With harmonic transition-state theory on r2SCAN+rVV10//rev-vdW-DF2, we obtain for the reaction MoO2Cl2* → MoOCl2* + O* on Mo(321) precovered with 12.6 NH per nm² (1.11 nm² cell) (remark: the same calculation in rev-vdW-DF2 missed its lab check on clean surfaces' barriers; a bond is so stretched that an adsorbate may be little more than its pieces; it may split as it lands; the barrier may be far too high, as the path may not begin at the reactant's lowest pose; the layer rearranges into a higher form than its reference, and a lower one may exist; the barrier may be far too high, as the top wasn't joined to the reactant; no saddle, as the path falls straight to the products; may be too fast, as any rise to the separated fragments isn't counted) a log10 k_fwd (s⁻¹) at 200 °C of 5.8, a log10 k_fwd (s⁻¹) at 300 °C of 7.0 and a log10 k_fwd (s⁻¹) at 400 °C of 7.8.
With harmonic transition-state theory on r2SCAN+rVV10//rev-vdW-DF2, we obtain for the decomposition of surface-bound Ir(CH2CHCH2)3 to surface-bound Ir(CH2CHCH2)2(CH2CHCH) and hydrogen adatom on Ir(111) (remark: the same calculation in rev-vdW-DF2 missed its lab check on barriers) a log10 k_fwd (s⁻¹) at 200 °C of 11.3, a log10 k_fwd (s⁻¹) at 300 °C of 11.5, a log10 k_fwd (s⁻¹) at 400 °C of 11.6 and a log10 of the reverse rate constant in s⁻¹ at 300 °C, per site at unit coverages of -15.0.